Calculated properties

- inverse Heusler CoFe2Ge: r2SCAN meta-GGA mean Bader charge (Fe) 0.18 e, mean Bader charge (Co) -0.18 e, mean Bader charge (Ge) -0.17 e
- Ba4SrSn3O12 (barium strontium tin oxide) (No. 229): r2SCAN meta-GGA mean Bader basin volume (Ba) 23.8 Å³, mean Bader basin volume (Sr) 14.1 Å³, mean Bader basin volume (Sn) 9.8 Å³, mean Bader basin volume (O) 14.5 Å³
- intermetallic Mg5Pt6Cu (No. 71): r2SCAN meta-GGA field gradient Vzz (Cu) -1.49 ×10²¹ V/m², field gradient's asymmetry (Cu) 0.00, quadrupole coupling size (Cu) 7.95 MHz, highest NQR line (Cu) 3.98 MHz
- C14H12N2O (No. 2): r²SCAN+rVV10 electron density of states mass 5.0 m_e, effective density of conduction states at 300 K 2.8e+20 per cm³, distance to the next conduction band 0.25 eV, hole mass 8.5 m_e, hole density of states mass 7.1 m_e, effective density of valence states at 300 K 4.8e+20 per cm³